DD-PBE0 on HSE06 geometries run on beta-Si₃N₄, point defect Taᵢ, charge +3, spin 1, about S6 symmetry, nucleus: Si with 4 N at 1.69 to 1.78 Å, 2.86 Å from the atom with the most spin, mean of 6 alike (remark: the isotropic part lacks core polarization) finished: isotropic ²⁹Si hyperfine coupling a = -3.95 MHz, axial ²⁹Si hyperfine coupling b (A∥ = a + 2b) = -0.45 MHz
PBE0-D3(BJ)/SMD//B3LYP-D4 run on the aqueous cleavage of the Si-N bond of Si(NH2)3-NHSi(CH3)3 (a cluster model of SiCN) by water (helped by H3PO4), 3 further explicit waters, etchant at 1 mol/L, associative path (remark: this method missed its lab check) finished: Gibbs energy of the product complex relative to the separated reactants (25 °C) = -124.2 kJ/mol
r²SCAN+rVV10 run on free-standing (111) slab of nonpolar orthorhombic (Pbcn) HfO₂ with 5 cation layers, 2 O replaced with 2 NH per face per 48 Å² surface unit cell, indices based on a 4.9 × 5.7 × 5.2 Å unit cell (remark: not checked against measurements) finished: energy of the crystal that it was cut from relative to the bulk monoclinic (P21/c) phase = 120.4 meV per cation
ωB97M-V//PBE0-D3(BJ) run on gas-phase reaction Ir(allyl)(CO)2 + NH3 → Ir(NH2)(CO)2 + propene (remark: not checked against measurements; the saddle lies below the separated products; the barrier from the reactants' complex may be much higher) finished: activation enthalpy at 298 K (one step, from separated reactants) = 68.9 kJ/mol, Gibbs energy of activation at 298 K and 1 bar (one step, from separated reactants) = 113 kJ/mol, Gibbs energy of activation at 500 K and 1 bar (one step, from separated reactants) = 145 kJ/mol, Gibbs energy of activation at 700 K and 1 bar (one step, from separated reactants) = 175 kJ/mol
r²SCAN with half a core hole run on amorphous In-Ga-Zn-O (In:Ga:Zn = 1:2:1), O atom (neighbours Ga at 1.85 Å (which has 4 O), Ga at 1.97 Å (5 O), In at 2.10 Å (5 O)), pristine, quenched model 2, 1 eV broadening, energies calibrated against the measured ZnO peak (remark: such values missed their lab check; a learned potential made the glass) finished: onset of the O K-edge absorption (where the cross-section reaches 0.25 Mb) = 532.42 eV, centroid of the O K-edge absorption (over 528 to 548 eV) = 538.82 eV, peak energy of the O K-edge absorption (the only peak) = 537.0 eV
transition-state theory on PBE0-D3(BJ) run on gas-phase reaction Zn(OiPr)2 + H2S → Zn(OiPr)(SH) + iPrOH (remark: not checked against measurements; the reactants first form a complex; the barrier from the reactants' complex may be much higher) finished: log10 of the rate per molecule in s⁻¹ under 100 Pa of the co-reactant (200 °C) = 4.7, log10 of the rate per molecule in s⁻¹ under 100 Pa of the co-reactant (300 °C) = 4.2, log10 of the rate per molecule in s⁻¹ under 100 Pa of the co-reactant (400 °C) = 3.9
one-shot HSE06 on r²SCAN+rVV10 orbitals and geometries run on free-standing (010) slab of nonpolar orthorhombic (Pbcn) ZrO₂ with 4 cation layers, indexed with a = 5.0 Å, b = 5.6 Å, c = 5.2 Å, no adsorbates (remark: not checked against measurements) finished: energy of the crystal that it was cut from relative to the bulk monoclinic (P21/c) phase = 108.6 meV per cation
DFT-r2SCAN run on amorphous In-Ga-Zn-O (In:Ga:Zn = 1:3:6), Zn atom (bonded to 4 O; 2.09 Å from the defect) at an O vacancy holding two H (charge +2; as one H on metal and a hydroxyl; the missing O was bonded to 1 Ga and 3 Zn; nearest metals Ga at 1.7 Å, Zn at 2.0 Å, Zn at 2.1 Å, Zn at 2.4 Å and Ga at 3.3 Å) (remark: such values missed their lab check; a learned potential made the glass; includes a lasting rearrangement of the glass) finished: quadrupole coupling C_Q of ⁶⁷Zn = -15.9 MHz, field-gradient asymmetry η = 0.42
a collision-limit estimate on PBE0-D3(BJ) run on gas-phase reaction ZrF4(OH2) → ZrF4 + H2O (remark: not checked against measurements) finished: log10 of an upper bound on the high-pressure rate constant in s⁻¹ (200 °C) = 9.1, log10 of an upper bound on the high-pressure rate constant in s⁻¹ (300 °C) = 10.3, log10 of an upper bound on the high-pressure rate constant in s⁻¹ (400 °C) = 11.1
r²SCAN-D4//ωB97X-D3(BJ) run on gas-phase dissociative electron attachment e⁻ + BH(NMe2)2 → BH(NMe2) + NMe2⁻ (remark: not checked against measurements) finished: thermochemical threshold energy at 0 K = 4.02 eV
ωB97M-V//ωB97X-D3(BJ) run on gas-phase dissociative electron attachment e⁻ + AlMe2(SH) → AlMe(SH) + CH3⁻ (remark: not checked against measurements) finished: thermochemical threshold energy at 0 K = 3.56 eV
harmonic transition-state theory on r²SCAN+rVV10//rev-vdW-DF2 run on the reaction CH3C(O)NCH* → CH3C(O)NC* + H* on Co(0001) (remark: the same calculation in rev-vdW-DF2 missed its lab check on barriers) finished: log10 of the forward rate constant in s⁻¹ (200 °C) = 8.2, log10 of the forward rate constant in s⁻¹ (300 °C) = 9.2, log10 of the forward rate constant in s⁻¹ (400 °C) = 9.8, log10 of the backward rate constant in s⁻¹ (300 °C, per site at unit coverages) = 6.6
rev-vdW-DF2//r²SCAN+rVV10 run on HfOF₂ in amorphous form, reaction Hf(hfac)2* + F* + Hhfac(g) → Hf(hfac)3* + HF(g) at a top Hf atom (originally bonded to 6 F), 1.39 nm^2 surface supercell (remark: not checked against measurements; a state may be metastable; crowded by its periodic images; one site of one small amorphous model) finished: reaction energy of the ligand's uptake = 0.54 eV
ωB97M-V run on the gas-phase reaction BH2(nPr) → BH3 + propene finished: magnitude of the transition state's imaginary frequency = 133 cm-1, C-H distance in the transition state (breaking bond) = 2.407 Å, B-C distance in the transition state (breaking bond) = 1.917 Å, B-H distance in the transition state (forming bond) = 1.195 Å
LDA on r²SCAN geometries run on InSb (F4̄3m, no. 216), four-layer hexagonal inclusion on (111), for the pair of bounding faces (remark: not checked against measurements) finished: fault energy = 76.2 mJ/m²
transition-state theory on HSE06-D3(BJ)//r²SCAN+rVV10 run on OH-terminated amorphous SiO₂ (4.1 OH nm⁻²), reaction O-H* + InMe3 → O-InMe2* + CH4 (InMe3 = trimethylindium), 1.45 nm² surface unit cell, gas-phase pressure of 10 Pa (remark: not checked against measurements; one patch of a glass that a learned potential made; the slab has a lower form) finished: Arrhenius activation energy of desorption of the gaseous product (250 °C) = 0.07 eV, log10 of the rate constant of desorption of the gaseous product in s⁻¹ (250 °C) = 12.5